Relaxed structures from a DFT study of As on S's site in Ge4SeS3 (P-1)

They can include metastable forms and reference structures, such as a clean host or a free molecule. Learned potentials proposed many of the starting structures, and made any amorphous part.

A periodic cell (AsGe32S23Se8, charge +1), relaxed in r2SCAN+rVV10 with forces of up to 0.14 eV/Å left:
64
Lattice="2.3529 -11.3034 -0.0003 -11.5463 -0.0593 -0.0006 -3.515 2.8268 -10.6645" pbc="T T T"
Ge -12.568 -7.527 -9.434
Ge -6.779 -7.46 -9.422
Ge -10.194 -4.586 -9.41
Ge -4.487 -4.596 -9.372
Ge -8.033 -1.775 -9.44
Ge -2.274 -1.725 -9.386
Ge -11.473 0.987 -9.377
Ge -5.689 1.002 -9.374
S -9.174 -7.881 -9.131
S -3.401 -7.862 -9.106
S -12.576 -5.07 -9.115
S -6.843 -5.031 -9.079
S -10.41 -2.202 -9.071
S -13.881 0.62 -9.062
S -8.089 0.638 -9.091
S -4.628 -2.195 -9.046
S -9.713 -5.074 -7.067
S -3.911 -5.048 -7.02
S -10.948 0.617 -7.015
S -5.178 0.624 -6.993
Se -6.309 -7.808 -6.932
Se -0.521 -7.765 -6.936
Se -7.541 -2.167 -6.94
Se -1.768 -2.12 -6.92
Ge -9.542 -7.475 -6.778
Ge -3.783 -7.455 -6.76
Ge -7.357 -4.675 -6.708
Ge -1.568 -4.636 -6.709
Ge -10.802 -1.781 -6.693
Ge -5.04 -1.774 -6.671
Ge -8.569 0.964 -6.719
Ge -2.798 1.003 -6.683
Ge -2.096 -6.835 -4.186
Ge -4.154 -9.615 -4.083
Ge -5.353 -3.849 -3.969
Ge -8.92 -1.157 -3.971
Ge -3.174 -1.026 -3.983
Ge -9.952 -9.431 -3.92
Ge -7.78 -6.794 -3.915
Ge -11.216 -3.846 -3.892
S -1.8 -9.181 -3.753
Se -12.2 -0.655 -3.784
S -7.561 -9.17 -3.659
Se -5.247 -6.407 -3.749
S -2.987 -3.435 -3.675
Se -6.397 -0.806 -3.736
S -8.814 -3.561 -3.637
Se 0.24 -6.276 -3.304
S -4.604 -9.228 -1.663
S -8.027 -6.348 -1.553
As -1.964 -6.259 -1.612
S -5.822 -3.547 -1.606
S -0.12 -3.308 -1.572
S -9.32 -0.678 -1.607
S -3.525 -0.631 -1.611
S 1.145 -9.174 -1.534
Ge -4.469 -6.892 -1.418
Ge -6.997 -9.584 -1.32
Ge -1.284 -9.51 -1.322
Ge -8.212 -3.922 -1.289
Ge -2.457 -3.801 -1.34
Ge -0.172 -0.917 -1.286
Ge -5.878 -1.126 -1.233
Ge -10.254 -6.92 -0.769

A periodic cell (AsGe32S23Se8, charge +1), relaxed in r2SCAN+rVV10 with forces of up to 0.10 eV/Å left:
64
Lattice="2.3529 -11.3034 -0.0003 -11.5463 -0.0593 -0.0006 -3.515 2.8268 -10.6645" pbc="T T T"
Ge -6.859 -7.396 -9.472
Ge -1.125 -7.343 -9.504
Ge -8.062 -1.712 -9.462
Ge -10.284 -4.607 -9.415
Ge -13.67 -1.796 -9.397
Ge -11.444 1.04 -9.36
Ge -5.733 1.164 -9.362
Ge -4.463 -4.668 -9.343
S -9.223 -7.84 -9.12
S -3.491 -7.719 -9.106
S -12.705 -5.005 -9.118
S -6.875 -4.964 -9.127
S -10.414 -2.181 -9.09
S -4.544 -2.187 -9.106
S -13.825 0.606 -9.055
S -8.105 0.699 -9.093
S -9.751 -5.012 -7.05
Se -0.569 -7.772 -6.994
Se -6.376 -7.744 -6.969
S -3.979 -4.947 -6.991
Se -7.53 -2.087 -6.978
S -10.927 0.629 -7.001
S -5.199 0.718 -7.027
Se -1.728 -2.124 -6.894
Ge -9.593 -7.415 -6.753
Ge -7.385 -4.629 -6.758
Ge -3.872 -7.354 -6.715
Ge -1.574 -4.647 -6.747
Ge -10.762 -1.771 -6.702
Ge -5.066 -1.657 -6.679
Ge -8.563 1.036 -6.704
Ge -2.808 1.018 -6.698
Ge -1.769 -6.911 -4.345
Ge -9.959 -9.586 -3.992
Ge -4.14 -9.497 -4.009
Ge -7.832 -6.754 -4.036
Ge -5.278 -3.901 -3.963
Ge -8.852 -1.095 -4.003
Ge -11.108 -3.886 -3.921
S -1.721 -9.267 -3.771
Se -10.904 -6.44 -3.832
Se -5.356 -6.382 -3.793
Se -6.341 -0.705 -3.75
S -7.596 -9.158 -3.724
S -8.718 -3.497 -3.69
Ge -3.03 -1.451 -3.716
Se -12.16 -0.83 -3.709
S -2.919 -3.996 -3.408
As -2.46 -5.905 -2.008
S -4.617 -9.077 -1.652
S 1.139 -9.155 -1.628
S -8.185 -6.325 -1.641
S -5.814 -3.511 -1.62
S -9.207 -0.631 -1.629
S 0.169 -3.451 -1.485
S -3.493 -0.675 -1.505
Ge -7 -9.518 -1.37
Ge -1.248 -9.514 -1.412
Ge 1.008 -6.725 -1.331
Ge -4.823 -6.647 -1.319
Ge -8.218 -3.901 -1.325
Ge -11.537 -1.105 -1.209
Ge -5.897 -1.097 -1.239
Ge -1.999 -3.936 -0.51

A periodic cell (AsGe32S23Se8, charge +2, net moment 1 μB), relaxed in HSE06:
64
Lattice="2.3529 -11.3034 -0.0003 -11.5463 -0.0593 -0.0006 -3.515 2.8268 -10.6645" pbc="T T T"
Ge -1.093 -7.417 -9.466
Ge -6.776 -7.621 -9.395
Ge -10.364 -4.537 -9.371
Ge -8.108 -1.751 -9.402
Ge -2.287 -1.722 -9.445
Ge -11.484 0.963 -9.351
Ge -5.705 1.027 -9.385
Ge -4.35 -4.602 -9.346
S -9.161 -7.921 -9.074
S -3.443 -7.831 -9.101
S -6.778 -5.12 -9.11
S -12.695 -5.038 -9.115
S -4.639 -2.22 -9.091
S -13.887 0.616 -9.081
S -8.118 0.638 -9.074
S -10.46 -2.19 -9.049
S -9.762 -5.053 -7.113
Se -0.527 -7.792 -6.953
S -3.969 -5.017 -7.018
Se -7.566 -2.141 -6.952
S -10.951 0.614 -6.991
S -5.186 0.638 -7.033
Se -6.319 -7.801 -6.898
Se -1.799 -2.112 -6.948
Ge -9.552 -7.466 -6.742
Ge -3.801 -7.421 -6.746
Ge -7.443 -4.633 -6.695
Ge -1.608 -4.615 -6.72
Ge -5.041 -1.751 -6.725
Ge -8.575 0.955 -6.692
Ge -2.806 0.969 -6.717
Ge -10.85 -1.775 -6.645
Ge -1.651 -6.9 -4.34
Ge -9.843 -9.515 -3.957
Ge -5.38 -3.772 -3.961
Ge -3.165 -0.909 -3.985
Ge -4.147 -9.465 -3.929
Ge -11.147 -3.883 -3.945
Ge -8.913 -1.105 -3.94
S -1.728 -9.198 -3.758
Se -12.16 -0.736 -3.762
Ge -7.461 -6.777 -3.742
Se -10.814 -6.414 -3.732
S -3.07 -3.289 -3.715
Se -6.388 -0.702 -3.744
S -7.458 -9.153 -3.565
Se -4.834 -6.24 -3.589
S -8.787 -3.507 -3.648
As -2.894 -6.209 -2.091
S 1.188 -9.152 -1.595
S -5.831 -3.476 -1.604
S -0.19 -3.517 -1.625
S -9.318 -0.738 -1.572
S -3.52 -0.563 -1.605
S -4.61 -9.332 -1.464
S -8.041 -6.32 -1.489
Ge -1.225 -9.468 -1.377
Ge -2.636 -3.728 -1.401
Ge -8.214 -3.865 -1.303
Ge -5.892 -1.058 -1.256
Ge -0.164 -1.1 -1.28
Ge -7.008 -9.663 -1.219
Ge -10.4 -6.818 -1.224
Ge -4.497 -7.215 -0.389

A periodic cell (AsGe32S23Se8, charge +1), relaxed in HSE06:
64
Lattice="2.3529 -11.3034 -0.0003 -11.5463 -0.0593 -0.0006 -3.515 2.8268 -10.6645" pbc="T T T"
Ge -1.157 -7.362 -9.494
Ge -6.81 -7.573 -9.387
Ge -10.418 -4.609 -9.358
Ge -8.085 -1.77 -9.386
Ge -2.279 -1.74 -9.434
Ge -5.711 1.029 -9.392
Ge -4.399 -4.626 -9.318
Ge -11.483 0.981 -9.347
S -9.19 -7.903 -9.064
S -3.49 -7.835 -9.111
S -6.843 -5.107 -9.099
S -12.827 -5.008 -9.11
S -10.447 -2.208 -9.061
S -4.649 -2.22 -9.1
S -13.879 0.608 -9.091
S -8.106 0.631 -9.071
Se -0.561 -7.769 -6.992
S -9.811 -5.025 -7.03
S -4.021 -5.021 -6.98
S -10.941 0.607 -6.998
S -5.18 0.633 -7.04
Se -6.336 -7.808 -6.89
Se -7.566 -2.149 -6.922
Se -1.802 -2.099 -6.94
Ge -9.599 -7.433 -6.725
Ge -3.816 -7.431 -6.745
Ge -7.479 -4.652 -6.691
Ge -1.65 -4.618 -6.729
Ge -10.838 -1.788 -6.683
Ge -5.034 -1.762 -6.74
Ge -8.57 0.956 -6.698
Ge -2.807 0.997 -6.734
Ge -1.661 -6.875 -4.344
Ge -9.849 -9.522 -3.961
Ge -11.096 -3.904 -3.956
Ge -8.886 -1.131 -3.953
Ge -3.152 -0.921 -3.982
Ge -4.144 -9.484 -3.928
Ge -5.333 -3.818 -3.937
S -1.727 -9.205 -3.777
Se -10.766 -6.437 -3.766
Se -12.149 -0.741 -3.757
Se -6.371 -0.728 -3.755
Ge -7.418 -6.784 -3.716
S -3.033 -3.298 -3.705
S -7.46 -9.157 -3.581
S -8.744 -3.522 -3.634
Se -4.751 -6.265 -3.507
As -2.747 -6.229 -2.041
S 1.165 -9.151 -1.609
S -5.806 -3.485 -1.586
S -0.126 -3.521 -1.627
S -9.29 -0.752 -1.589
S -3.524 -0.562 -1.603
S -4.573 -9.341 -1.491
S -8.043 -6.344 -1.471
Ge -1.26 -9.461 -1.406
Ge -2.57 -3.74 -1.387
Ge -10.428 -6.813 -1.268
Ge -8.186 -3.885 -1.28
Ge -5.889 -1.056 -1.258
Ge -0.125 -1.113 -1.281
Ge -6.97 -9.672 -1.228
Ge -4.534 -7.127 -0.478

A periodic cell (AsGe32S23Se8, net moment 1 μB), relaxed in HSE06:
64
Lattice="2.3529 -11.3034 -0.0003 -11.5463 -0.0593 -0.0006 -3.515 2.8268 -10.6645" pbc="T T T"
Ge -4.537 -4.579 -9.469
Ge -6.811 -7.443 -9.401
Ge -1.06 -7.402 -9.429
Ge -10.283 -4.602 -9.409
Ge -8.054 -1.773 -9.442
Ge -2.265 -1.747 -9.401
Ge -11.467 0.996 -9.364
Ge -5.678 1.02 -9.374
S -9.188 -7.885 -9.087
S -3.418 -7.856 -9.072
S -12.636 -5.05 -9.052
S -6.888 -5.031 -9.054
S -10.417 -2.21 -9.066
S -13.856 0.606 -9.06
S -8.08 0.639 -9.084
S -4.625 -2.185 -9.047
S -9.727 -5.062 -7.078
Se -0.551 -7.782 -6.954
S -3.95 -5.04 -7.04
Se -7.53 -2.168 -6.959
S -10.929 0.609 -7.014
S -5.158 0.627 -6.999
Se -6.325 -7.816 -6.922
Se -1.76 -2.134 -6.918
Ge -9.59 -7.456 -6.743
Ge -3.8 -7.414 -6.717
Ge -7.376 -4.681 -6.701
Ge -1.618 -4.668 -6.681
Ge -10.803 -1.789 -6.692
Ge -5.024 -1.765 -6.685
Ge -8.556 0.961 -6.715
Ge -2.789 0.999 -6.695
Ge -9.941 -9.508 -3.969
Ge -4.146 -9.528 -4.006
Ge -7.711 -6.768 -3.956
Ge -1.963 -6.738 -3.962
Ge -11.115 -3.867 -3.954
Ge -5.306 -3.86 -3.956
Ge -8.874 -1.122 -3.956
Ge -3.124 -1.071 -3.957
S -1.794 -9.139 -3.703
Se -10.993 -6.384 -3.735
Se -5.202 -6.386 -3.664
Se -12.153 -0.727 -3.749
Se -6.363 -0.746 -3.734
S -7.576 -9.159 -3.64
S -8.74 -3.514 -3.647
S -2.957 -3.46 -3.612
S -4.636 -9.21 -1.614
S 1.101 -9.103 -1.61
S -8.106 -6.326 -1.612
S -5.807 -3.537 -1.607
S -0.046 -3.448 -1.599
S -9.28 -0.678 -1.598
S -3.502 -0.631 -1.607
As -2.194 -6.361 -1.456
Ge -7.008 -9.578 -1.305
Ge -1.282 -9.507 -1.337
Ge -8.196 -3.918 -1.304
Ge -2.412 -3.876 -1.282
Ge -11.652 -1.11 -1.271
Ge -10.482 -6.76 -1.243
Ge -4.62 -6.841 -1.249
Ge -5.849 -1.118 -1.249

A periodic cell (AsGe32S23Se8, charge -1), relaxed in HSE06:
64
Lattice="2.3529 -11.3034 -0.0003 -11.5463 -0.0593 -0.0006 -3.515 2.8268 -10.6645" pbc="T T T"
Ge -4.62 -4.541 -9.572
Ge -6.858 -7.435 -9.407
Ge -1.107 -7.383 -9.417
Ge -10.318 -4.651 -9.378
Ge -8.037 -1.788 -9.438
Ge -2.272 -1.744 -9.411
Ge -11.475 1.012 -9.361
Ge -5.674 1.038 -9.362
S -9.226 -7.881 -9.068
S -6.964 -5.025 -9.075
S -10.405 -2.226 -9.079
S -4.642 -2.147 -9.068
S -13.858 0.615 -9.065
S -8.071 0.63 -9.078
S -3.449 -7.853 -9.049
S -12.701 -5.041 -9.047
S -9.76 -5.04 -7.018
S -4.003 -5.013 -7.047
S -10.922 0.601 -7.021
S -5.15 0.625 -6.99
Se -6.354 -7.805 -6.927
Se -0.585 -7.77 -6.941
Se -7.53 -2.158 -6.944
Se -1.769 -2.112 -6.93
Ge -9.629 -7.434 -6.705
Ge -3.837 -7.367 -6.682
Ge -7.388 -4.682 -6.708
Ge -1.673 -4.657 -6.683
Ge -10.802 -1.798 -6.72
Ge -5.013 -1.774 -6.697
Ge -8.554 0.977 -6.722
Ge -2.792 1.011 -6.696
Ge -9.938 -9.523 -3.96
Ge -4.152 -9.528 -3.97
Ge -11.065 -3.882 -3.964
Ge -5.269 -3.892 -3.955
Ge -8.849 -1.141 -3.963
Ge -7.676 -6.758 -3.935
Ge -1.92 -6.742 -3.908
Ge -3.107 -1.106 -3.943
Se -10.926 -6.41 -3.802
S -1.784 -9.167 -3.707
Se -5.162 -6.409 -3.707
S -8.691 -3.528 -3.652
Se -6.351 -0.755 -3.736
Se -12.143 -0.744 -3.735
S -7.575 -9.162 -3.645
S -2.921 -3.49 -3.617
S -4.632 -9.219 -1.605
S 1.085 -9.097 -1.615
S -8.094 -6.342 -1.584
S -5.768 -3.54 -1.591
S 0.024 -3.475 -1.602
S -9.257 -0.69 -1.606
S -3.496 -0.638 -1.597
Ge -1.301 -9.501 -1.366
As -2.192 -6.395 -1.435
Ge -6.999 -9.583 -1.309
Ge -10.511 -6.742 -1.321
Ge -8.158 -3.937 -1.3
Ge -2.367 -3.89 -1.258
Ge -11.612 -1.146 -1.262
Ge -4.67 -6.796 -1.202
Ge -5.837 -1.125 -1.248

A periodic cell (AsGe32S23Se8, charge +3), relaxed in HSE06:
64
Lattice="2.3529 -11.3034 -0.0003 -11.5463 -0.0593 -0.0006 -3.515 2.8268 -10.6645" pbc="T T T"
Ge -2.294 -1.706 -9.461
Ge -6.748 -7.665 -9.402
Ge -12.577 -7.53 -9.44
Ge -4.321 -4.581 -9.382
Ge -10.313 -4.453 -9.381
Ge -8.119 -1.734 -9.413
Ge -11.483 0.943 -9.361
Ge -5.682 1.024 -9.372
S -9.132 -7.944 -9.086
S -3.395 -7.83 -9.083
S -12.561 -5.055 -9.137
S -6.739 -5.129 -9.114
S -4.632 -2.22 -9.094
S -13.894 0.624 -9.079
S -8.114 0.64 -9.08
S -10.469 -2.163 -9.05
S -9.718 -5.076 -7.199
S -3.923 -5.012 -7.062
Se -7.564 -2.131 -6.977
Se -1.799 -2.119 -6.958
S -10.955 0.619 -6.99
S -5.184 0.639 -7.02
Se -6.3 -7.798 -6.907
Se -0.494 -7.805 -6.921
Ge -9.514 -7.495 -6.76
Ge -3.786 -7.408 -6.743
Ge -7.42 -4.613 -6.69
Ge -1.568 -4.61 -6.721
Ge -5.04 -1.749 -6.717
Ge -2.799 0.95 -6.706
Ge -8.575 0.951 -6.691
Ge -10.863 -1.763 -6.611
Ge -1.672 -6.913 -4.297
Ge -9.835 -9.512 -3.954
Ge -5.417 -3.733 -3.974
Ge -3.16 -0.917 -3.987
Ge -4.147 -9.461 -3.948
Ge -11.186 -3.871 -3.937
Ge -8.925 -1.092 -3.935
Ge -7.515 -6.781 -3.763
Se -12.159 -0.734 -3.763
S -1.732 -9.194 -3.75
Se -10.87 -6.399 -3.694
S -8.817 -3.504 -3.667
S -3.093 -3.301 -3.709
Se -6.391 -0.688 -3.734
Se -4.922 -6.222 -3.646
S -7.458 -9.153 -3.545
As -3.068 -6.199 -2.084
S 1.203 -9.154 -1.585
S -5.849 -3.474 -1.615
S -0.241 -3.519 -1.624
S -9.329 -0.74 -1.56
S -3.507 -0.565 -1.608
S -8.044 -6.303 -1.5
Ge -1.2 -9.475 -1.36
S -4.638 -9.336 -1.446
Ge -2.691 -3.717 -1.393
Ge -8.239 -3.849 -1.327
Ge -5.883 -1.064 -1.253
Ge -0.183 -1.097 -1.277
Ge -7.027 -9.672 -1.211
Ge -10.381 -6.827 -1.19
Ge -4.496 -7.306 -0.312

A periodic cell (AsGe32S23Se8, charge +2, net moment 1 μB), relaxed in DD-RSH-CAM:
64
Lattice="2.3529 -11.3034 -0.0003 -11.5463 -0.0593 -0.0006 -3.515 2.8268 -10.6645" pbc="T T T"
Ge -1.096 -7.415 -9.481
Ge -2.291 -1.721 -9.456
Ge -6.773 -7.622 -9.403
Ge -10.367 -4.544 -9.378
Ge -8.11 -1.751 -9.411
Ge -11.482 0.961 -9.356
Ge -5.704 1.025 -9.392
Ge -4.347 -4.607 -9.347
S -9.16 -7.922 -9.076
S -3.446 -7.831 -9.105
S -6.775 -5.121 -9.105
S -12.705 -5.036 -9.118
S -10.462 -2.192 -9.052
S -4.64 -2.224 -9.093
S -13.889 0.618 -9.087
S -8.12 0.641 -9.078
S -9.764 -5.053 -7.112
Se -0.526 -7.791 -6.959
S -3.97 -5.018 -7.012
Se -7.567 -2.14 -6.954
Se -1.801 -2.11 -6.952
S -10.949 0.614 -6.99
S -5.185 0.638 -7.032
Se -6.32 -7.798 -6.895
Ge -9.548 -7.466 -6.738
Ge -3.799 -7.423 -6.743
Ge -7.444 -4.635 -6.684
Ge -1.607 -4.617 -6.716
Ge -5.039 -1.752 -6.72
Ge -8.572 0.954 -6.688
Ge -2.804 0.967 -6.714
Ge -10.848 -1.777 -6.641
Ge -1.652 -6.9 -4.36
Ge -9.844 -9.513 -3.961
Ge -5.384 -3.771 -3.962
Ge -3.17 -0.907 -3.989
Ge -4.15 -9.462 -3.933
Ge -11.15 -3.882 -3.947
Ge -8.915 -1.104 -3.944
S -1.731 -9.198 -3.762
Se -12.16 -0.738 -3.761
Ge -7.462 -6.776 -3.745
Se -10.813 -6.414 -3.729
S -3.072 -3.287 -3.715
Se -6.385 -0.707 -3.744
S -7.459 -9.153 -3.566
Se -4.837 -6.242 -3.586
S -8.789 -3.507 -3.647
As -2.877 -6.213 -2.095
S 1.187 -9.151 -1.591
S -5.829 -3.478 -1.597
S -0.191 -3.517 -1.619
S -9.316 -0.738 -1.569
S -3.518 -0.563 -1.603
S -4.609 -9.33 -1.461
S -8.037 -6.318 -1.484
Ge -1.229 -9.463 -1.375
Ge -2.637 -3.728 -1.397
Ge -8.214 -3.862 -1.295
Ge -0.162 -1.099 -1.271
Ge -7.006 -9.66 -1.214
Ge -10.399 -6.816 -1.213
Ge -5.89 -1.056 -1.247
Ge -4.492 -7.204 -0.384

A periodic cell (AsGe32S23Se8, charge +1), relaxed in DD-RSH-CAM:
64
Lattice="2.3529 -11.3034 -0.0003 -11.5463 -0.0593 -0.0006 -3.515 2.8268 -10.6645" pbc="T T T"
Ge -1.16 -7.361 -9.509
Ge -6.808 -7.577 -9.394
Ge -10.418 -4.609 -9.367
Ge -8.086 -1.771 -9.394
Ge -2.281 -1.741 -9.444
Ge -11.483 0.979 -9.353
Ge -5.709 1.027 -9.399
Ge -4.394 -4.63 -9.32
S -9.191 -7.904 -9.065
S -3.493 -7.836 -9.116
S -6.84 -5.11 -9.095
S -12.832 -5.004 -9.117
S -10.449 -2.207 -9.064
S -4.652 -2.222 -9.104
S -13.881 0.609 -9.096
S -8.107 0.632 -9.075
Se -0.562 -7.767 -6.995
S -9.81 -5.024 -7.033
S -4.022 -5.022 -6.975
S -10.939 0.606 -6.997
S -5.18 0.632 -7.039
Se -6.337 -7.807 -6.886
Se -7.569 -2.147 -6.922
Se -1.804 -2.097 -6.94
Ge -9.596 -7.433 -6.721
Ge -3.813 -7.433 -6.741
Ge -7.478 -4.653 -6.68
Ge -1.649 -4.62 -6.726
Ge -10.836 -1.79 -6.678
Ge -5.032 -1.764 -6.737
Ge -8.566 0.954 -6.694
Ge -2.805 0.995 -6.731
Ge -1.66 -6.876 -4.362
Ge -9.85 -9.521 -3.965
Ge -11.099 -3.903 -3.957
Ge -8.888 -1.13 -3.958
Ge -3.157 -0.92 -3.986
Ge -4.147 -9.481 -3.932
Ge -5.337 -3.817 -3.939
S -1.729 -9.205 -3.782
Se -10.762 -6.438 -3.767
Se -12.149 -0.743 -3.756
Se -6.368 -0.731 -3.754
Ge -7.419 -6.782 -3.721
S -3.036 -3.297 -3.705
S -7.461 -9.158 -3.584
S -8.746 -3.521 -3.633
Se -4.757 -6.268 -3.505
As -2.736 -6.231 -2.043
S 1.163 -9.151 -1.605
S -5.805 -3.486 -1.579
S -0.126 -3.521 -1.619
S -9.288 -0.751 -1.587
S -3.522 -0.562 -1.601
S -4.573 -9.34 -1.486
S -8.04 -6.343 -1.468
Ge -1.264 -9.457 -1.404
Ge -2.57 -3.737 -1.381
Ge -10.428 -6.811 -1.259
Ge -8.188 -3.883 -1.272
Ge -0.123 -1.112 -1.272
Ge -6.972 -9.67 -1.223
Ge -5.887 -1.054 -1.249
Ge -4.529 -7.124 -0.465

A periodic cell (AsGe32S23Se8, net moment 1 μB), relaxed in DD-RSH-CAM:
64
Lattice="2.3529 -11.3034 -0.0003 -11.5463 -0.0593 -0.0006 -3.515 2.8268 -10.6645" pbc="T T T"
Ge -4.537 -4.582 -9.478
Ge -8.056 -1.772 -9.451
Ge -6.812 -7.444 -9.41
Ge -1.063 -7.401 -9.438
Ge -10.284 -4.606 -9.414
Ge -2.267 -1.747 -9.41
Ge -11.465 0.994 -9.369
Ge -5.676 1.018 -9.378
S -9.19 -7.885 -9.089
S -3.42 -7.856 -9.074
S -12.64 -5.048 -9.054
S -6.889 -5.03 -9.054
S -10.42 -2.211 -9.069
S -13.858 0.608 -9.065
S -8.081 0.642 -9.089
S -4.628 -2.186 -9.048
S -9.726 -5.063 -7.077
Se -0.551 -7.78 -6.957
S -3.95 -5.041 -7.041
Se -7.531 -2.166 -6.961
S -10.928 0.608 -7.013
S -5.158 0.625 -6.997
Se -6.327 -7.814 -6.922
Se -1.762 -2.133 -6.918
Ge -9.587 -7.458 -6.739
Ge -3.797 -7.416 -6.712
Ge -7.374 -4.683 -6.695
Ge -1.616 -4.669 -6.676
Ge -10.8 -1.791 -6.688
Ge -5.02 -1.767 -6.678
Ge -8.554 0.959 -6.712
Ge -2.788 0.997 -6.692
Ge -9.942 -9.506 -3.973
Ge -4.147 -9.527 -4.01
Ge -7.71 -6.766 -3.96
Ge -1.957 -6.739 -3.973
Ge -11.116 -3.866 -3.958
Ge -5.308 -3.86 -3.959
Ge -8.876 -1.12 -3.96
Ge -3.127 -1.069 -3.961
S -1.793 -9.141 -3.707
Se -10.984 -6.386 -3.739
Se -5.197 -6.388 -3.662
Se -12.151 -0.73 -3.749
Se -6.361 -0.749 -3.734
S -7.576 -9.158 -3.641
S -8.741 -3.514 -3.647
S -2.958 -3.459 -3.611
S -4.635 -9.212 -1.61
S 1.101 -9.104 -1.606
S -8.106 -6.326 -1.61
S -5.806 -3.537 -1.603
S -0.044 -3.446 -1.595
S -9.277 -0.677 -1.594
S -3.499 -0.63 -1.604
As -2.195 -6.364 -1.458
Ge -7.008 -9.576 -1.3
Ge -1.285 -9.504 -1.333
Ge -8.196 -3.916 -1.298
Ge -2.412 -3.87 -1.275
Ge -11.65 -1.107 -1.263
Ge -10.484 -6.76 -1.236
Ge -4.634 -6.839 -1.23
Ge -5.847 -1.117 -1.24

A periodic cell (AsGe32S23Se8, charge -1), relaxed in DD-RSH-CAM:
64
Lattice="2.3529 -11.3034 -0.0003 -11.5463 -0.0593 -0.0006 -3.515 2.8268 -10.6645" pbc="T T T"
Ge -4.62 -4.543 -9.578
Ge -6.859 -7.436 -9.416
Ge -1.109 -7.382 -9.426
Ge -10.317 -4.653 -9.384
Ge -8.04 -1.788 -9.448
Ge -2.274 -1.744 -9.42
Ge -11.474 1.01 -9.367
Ge -5.671 1.035 -9.367
S -9.229 -7.882 -9.07
S -3.452 -7.854 -9.05
S -6.966 -5.025 -9.078
S -10.409 -2.226 -9.082
S -4.645 -2.147 -9.069
S -13.86 0.616 -9.07
S -8.071 0.632 -9.083
S -12.702 -5.039 -9.05
S -9.759 -5.04 -7.017
S -4.004 -5.013 -7.046
S -10.921 0.601 -7.02
S -5.15 0.624 -6.987
Se -6.356 -7.803 -6.926
Se -0.587 -7.768 -6.942
Se -7.532 -2.155 -6.944
Se -1.771 -2.109 -6.929
Ge -9.627 -7.434 -6.701
Ge -3.836 -7.369 -6.678
Ge -7.387 -4.684 -6.705
Ge -1.672 -4.657 -6.679
Ge -10.8 -1.799 -6.715
Ge -5.01 -1.775 -6.691
Ge -8.552 0.975 -6.72
Ge -2.79 1.009 -6.693
Ge -9.941 -9.522 -3.963
Ge -4.155 -9.527 -3.974
Ge -11.066 -3.881 -3.967
Ge -5.271 -3.891 -3.958
Ge -8.851 -1.14 -3.967
Ge -7.679 -6.757 -3.94
Ge -1.918 -6.745 -3.922
Ge -3.109 -1.103 -3.948
Se -10.92 -6.414 -3.805
S -1.785 -9.168 -3.71
Se -5.159 -6.412 -3.706
S -8.692 -3.528 -3.652
Se -6.349 -0.757 -3.734
Se -12.14 -0.745 -3.735
S -7.576 -9.162 -3.645
S -2.921 -3.488 -3.617
S -4.632 -9.222 -1.6
S 1.085 -9.098 -1.611
S -8.092 -6.342 -1.581
S -5.766 -3.541 -1.586
S 0.026 -3.474 -1.596
S -9.254 -0.69 -1.603
S -3.493 -0.636 -1.595
Ge -1.303 -9.498 -1.362
As -2.186 -6.395 -1.435
Ge -7.002 -9.582 -1.303
Ge -10.511 -6.742 -1.313
Ge -8.159 -3.936 -1.293
Ge -2.367 -3.881 -1.252
Ge -11.61 -1.143 -1.252
Ge -4.673 -6.799 -1.193
Ge -5.835 -1.124 -1.237

A periodic cell (AsGe32S23Se8, charge +3), relaxed in DD-RSH-CAM:
64
Lattice="2.3529 -11.3034 -0.0003 -11.5463 -0.0593 -0.0006 -3.515 2.8268 -10.6645" pbc="T T T"
Ge -12.581 -7.527 -9.453
Ge -2.298 -1.705 -9.474
Ge -6.743 -7.662 -9.409
Ge -4.322 -4.588 -9.382
Ge -10.324 -4.469 -9.385
Ge -8.124 -1.735 -9.423
Ge -11.481 0.942 -9.366
Ge -5.683 1.022 -9.377
S -9.13 -7.944 -9.089
S -3.397 -7.831 -9.085
S -12.581 -5.056 -9.129
S -6.737 -5.128 -9.108
S -4.632 -2.224 -9.095
S -13.895 0.626 -9.085
S -8.117 0.642 -9.083
S -10.473 -2.17 -9.049
S -9.724 -5.079 -7.189
S -3.926 -5.014 -7.055
Se -7.565 -2.131 -6.981
Se -1.801 -2.118 -6.964
S -10.954 0.619 -6.988
S -5.183 0.638 -7.019
Se -6.302 -7.794 -6.903
Se -0.491 -7.807 -6.928
Ge -9.508 -7.496 -6.755
Ge -3.786 -7.409 -6.738
Ge -7.424 -4.617 -6.679
Ge -1.57 -4.612 -6.71
Ge -5.038 -1.751 -6.712
Ge -2.797 0.948 -6.703
Ge -8.573 0.951 -6.686
Ge -10.861 -1.764 -6.606
Ge -1.673 -6.913 -4.322
Ge -9.836 -9.507 -3.958
Ge -4.149 -9.461 -3.955
Ge -5.421 -3.733 -3.976
Ge -3.164 -0.913 -3.993
Ge -11.189 -3.87 -3.941
Ge -8.924 -1.092 -3.94
S -1.734 -9.194 -3.754
Ge -7.515 -6.779 -3.765
Se -12.158 -0.735 -3.762
Se -10.873 -6.398 -3.684
S -8.818 -3.505 -3.667
S -3.096 -3.296 -3.711
Se -6.387 -0.695 -3.734
Se -4.922 -6.225 -3.644
S -7.458 -9.153 -3.545
As -3.038 -6.205 -2.098
S 1.203 -9.151 -1.58
S -5.847 -3.475 -1.607
S -0.242 -3.518 -1.621
S -9.326 -0.74 -1.558
S -3.504 -0.564 -1.608
S -8.042 -6.299 -1.495
Ge -1.203 -9.468 -1.358
S -4.633 -9.331 -1.449
Ge -2.69 -3.722 -1.391
Ge -8.239 -3.846 -1.319
Ge -0.181 -1.096 -1.267
Ge -7.02 -9.67 -1.205
Ge -10.38 -6.824 -1.175
Ge -5.88 -1.062 -1.243
Ge -4.489 -7.288 -0.317
